At the r²SCAN+U shifted to the HSE06 gap level, CrVAsO6 [P42nm] shows a refractive index at long wavelengths of 2.35, an electronic permittivity of 5.54, a refractive index at 589 nm of 2.51, a birefringence at long wavelengths of 0.112, a birefringence at 589 nm of 0.073 and an onset of direct absorption at 1 per μm of 2.55 eV. According to r²SCAN with spin–orbit coupling, CsV2OS2 [P4/mmm] has an orbital moments (spins along c, V) of -0.015 μB and an orbital moments (spins along a, V) of -0.028 μB. According to r²SCAN+rVV10 shifted to the HSE06 gap, Ca8As5I [I-4] has a refractive index at 589 nm (across c) of 3.25 and a refractive index at 589 nm (along c) of 3.29. At the r2SCAN level, Ca8Pt3Au2 [Cmmm] shows a volume of 27.0 Å³/atom.